Simulation summary

Task: estimate the r²SCAN result for Ba2NiCu3Si2 in P3m1.
Answer: calculated band gap E_g 0.00 eV

Q: What does r²SCAN give for NaLaHf2O6 in P4/mmm (remark: doubtful)?
A: The hole effective mass (harmonic mean over directions) is 1.385 m0.

Task: estimate the r²SCAN result for CaPdBN in P4/nmm (+2% biaxial strain in the (110) plane).
Answer: average in-plane stress (tensile positive) 5.510 GPa

Task: estimate the PBEsol result for MgPb2Sn2Se5 in R3m (cell parameters taken from MgPb2Sn2S5).
Answer: N(E) within ~0.2 eV of E_F 0.061 states/eV per atom

Q: What does HSE06 give for Cs3SF in Pm-3m?
A: The absorption edge at α = 10 μm⁻¹ is 3.715 eV, the reflectance (589 nm) is 9.831 %, the n(589 nm) is 1.913, the extinction coefficient at 589 nm is 0.000, the n(193 nm) is 1.493 and the extinction coefficient at 193 nm is 0.361.

Task: estimate the r²SCAN result for LiScZr2O6 in R3.
Answer: heat of formation -3.54 eV per atom

Task: estimate the PBEsol result for TiFe4In in F-43m (+1.6% biaxial strain parallel to (111)) (remark: doubtful).
Answer: N(E) within ~0.2 eV of E_F 0.693 states/eV per atom, spin polarization ratio near the Fermi energy 7.22 %, largest on-site spin moment 1.777 Bohr magnetons, magnetocrystalline anisotropy K per atom (K > 0 for an easy axis) 0.001 meV atom⁻¹, uniaxial magnetocrystalline anisotropy constant K_u (positive for easy axis) 0.010 MJ/m³ and m_L (most magnetic element) 0.045 Bohr magnetons

Task: estimate the EAM (force field) result for Ta5Al in Cmmm ([010] axis strained uniaxially by +0.75%) (remark: doubtful: it relaxed to a cell whose proportions differ from the given one's by over 8%).
Answer: V/N 18.2 Å³/atom

Q: What does r²SCANh give for CaSnN2 in P4/nmm (cell parameters taken from CaZrN2)?
A: The absorption edge at α = 10 μm⁻¹ is 3.291 eV, the reflectance (589 nm) is 19.53 %, the n(589 nm) is 2.583, the extinction coefficient at 589 nm is 0.009, the n(193 nm) is 2.314 and the extinction coefficient at 193 nm is 1.228.

Task: estimate the r²SCAN result for Sc2CuAl3 in P3m1.
Answer: heat of formation -0.46 eV per atom

Task: estimate the PET-OMAD-S (machine-learned potential) result for Y2WMoSi2C in Cm ([001] axis strained uniaxially by -2%).
Answer: strain energy E_s 2.488 meV atom⁻¹ and σ_uniaxial (tensile > 0) -2.334 GPa

Task: estimate the GW (G₀W₀@r²SCAN) result for a two-dimensional (2D) nanosheet of MgCl2 (remark: doubtful).
Answer: calculated band gap E_g 10.05 eV